DFT results

Formula	Symmetry	System	Theory	Result
trisodium dithiophosphate (Na3PO2S2)	Fmm2	gap: G0W0	the Bethe-Salpeter equation (on r²SCAN's bands)	S_1 exciton binding energy (BSE) 1.539 eV; energy of the first bright exciton relative to the lowest singlet exciton 0.000 meV; total oscillator strength per unit volume of the lowest-energy bright exciton 0.27 per nm³; lowest bright exciton oscillator strength for optimally polarised light 0.8 per nm³; singlet–triplet energy gap ΔE_ST 534.2 meV
double perovskite Cs2NaSbCl6	Fm-3m	-	the Bethe-Salpeter equation (on r²SCAN's bands)	S_1 exciton binding energy (BSE) 0.904 eV; energy of the first bright exciton relative to the lowest singlet exciton 0.000 meV; total oscillator strength per unit volume of the lowest-energy bright exciton 2.74 per nm³; lowest bright exciton oscillator strength for optimally polarised light 2.7 per nm³; singlet–triplet energy gap ΔE_ST 1032.3 meV
C3HSe	Cmcm	-	the Bethe-Salpeter equation (on r²SCAN's bands)	S_1 exciton binding energy (BSE) 0.385 eV; singlet–triplet energy gap ΔE_ST 809.5 meV
sodium yttrium oxide (NaYO2)	P6_3/mmc	gap: G0W0	the Bethe-Salpeter equation (on r²SCAN's bands)	S_1 exciton binding energy (BSE) 0.559 eV; energy of the first bright exciton relative to the lowest singlet exciton 44 meV; energy difference ΔE between the first non-dark singlet state and the lowest singlet state 44 meV; total oscillator strength per unit volume of the lowest-energy bright exciton 8.75 per nm³; lowest bright exciton oscillator strength for optimally polarised light 13.1 per nm³; singlet–triplet energy gap ΔE_ST 345.0 meV
CsInTiCl6	F-43m	-	the Bethe-Salpeter equation (on r²SCAN's bands)	S_1 exciton binding energy (BSE) 0.493 eV; singlet–triplet energy gap ΔE_ST 68.6 meV
F4K2Mg	I4/mmm	-	the Bethe-Salpeter equation (on r²SCAN's bands)	S_1 exciton binding energy (BSE) 1.923 eV; energy of the first bright exciton relative to the lowest singlet exciton 0.000 meV; total oscillator strength per unit volume of the lowest-energy bright exciton 4.73 per nm³; lowest bright exciton oscillator strength for optimally polarised light 7.1 per nm³; singlet–triplet energy gap ΔE_ST 247.3 meV
TlF	Fm-3m	-	the Bethe-Salpeter equation (on r²SCAN's bands)	S_1 exciton binding energy (BSE) 0.200 eV; energy of the first bright exciton relative to the lowest singlet exciton 0.000 meV
tungsten dibromide dioxide (WO2Br2)	Fmm2	-	the Bethe-Salpeter equation (on r²SCAN's bands)	S_1 exciton binding energy (BSE) 0.598 eV; energy of the first bright exciton relative to the lowest singlet exciton 372 meV; total oscillator strength per unit volume of the lowest-energy bright exciton 0.12 per nm³; lowest bright exciton oscillator strength for optimally polarised light 0.4 per nm³; singlet–triplet energy gap ΔE_ST 313.2 meV
AsBrO	P2_1	-	the Bethe-Salpeter equation (on r²SCAN's bands)	S_1 exciton binding energy (BSE) 0.390 eV; energy of the first bright exciton relative to the lowest singlet exciton 0.000 meV; total oscillator strength per unit volume of the lowest-energy bright exciton 2.63 per nm³; lowest bright exciton oscillator strength for optimally polarised light 7.9 per nm³; singlet–triplet energy gap ΔE_ST 326.9 meV
tetraphosphorus hexaoxide (P4O6)	P2_1/m	gap: G0W0	the Bethe-Salpeter equation (on r²SCAN's bands)	S_1 exciton binding energy (BSE) 1.266 eV; energy difference ΔE between the first non-dark singlet state and the lowest singlet state 0.000 meV; singlet–triplet energy gap ΔE_ST 881.5 meV
antimony(III) oxyfluoride (SbOF)	Pbcm	-	the Bethe-Salpeter equation (on r²SCAN's bands)	S_1 exciton binding energy (BSE) 0.670 eV; energy of the first bright exciton relative to the lowest singlet exciton 316 meV; singlet–triplet energy gap ΔE_ST 561.2 meV
lithium azide (LiN3)	C2/m	gap: G0W0	the Bethe-Salpeter equation (on r²SCAN's bands)	S_1 exciton binding energy (BSE) 3.110 eV; energy of the first bright exciton relative to the lowest singlet exciton 2208 meV; energy difference ΔE between the first non-dark singlet state and the lowest singlet state 450 meV; total oscillator strength per unit volume of the lowest-energy bright exciton 0.54 per nm³; lowest bright exciton oscillator strength for optimally polarised light 1.6 per nm³; singlet–triplet energy gap ΔE_ST 994.0 meV
CsSe4TaTl2	I-42m	-	the Bethe-Salpeter equation (on r²SCAN's bands)	S_1 exciton binding energy (BSE) 0.331 eV; energy of the first bright exciton relative to the lowest singlet exciton 95 meV; singlet–triplet energy gap ΔE_ST 246.8 meV
(C4H5O2N3)(NH3)	P1	-	the Bethe-Salpeter equation (on r²SCAN's bands)	S_1 exciton binding energy (BSE) 1.241 eV; energy of the first bright exciton relative to the lowest singlet exciton 0.000 meV; exciton energy difference E(S_1) − E(T_1) 1903.5 meV
antimony(III) fluoride (SbF3)	C2/c	-	the Bethe-Salpeter equation (on r²SCAN's bands)	S_1 exciton binding energy (BSE) 1.539 eV; energy of the first bright exciton relative to the lowest singlet exciton 0.000 meV; total oscillator strength per unit volume of the lowest-energy bright exciton 7.63 per nm³; lowest bright exciton oscillator strength for optimally polarised light 22.9 per nm³; singlet–triplet energy gap ΔE_ST 1063.7 meV
CaCs2H4	I4/mmm	-	the Bethe-Salpeter equation (on r²SCAN's bands)	S_1 exciton binding energy (BSE) 0.828 eV; energy of the first bright exciton relative to the lowest singlet exciton 0.000 meV; energy difference ΔE between the first non-dark singlet state and the lowest singlet state 0.000 meV; total oscillator strength per unit volume of the lowest-energy bright exciton 2.79 per nm³; lowest bright exciton oscillator strength for optimally polarised light 4.2 per nm³; singlet–triplet energy gap ΔE_ST 312.8 meV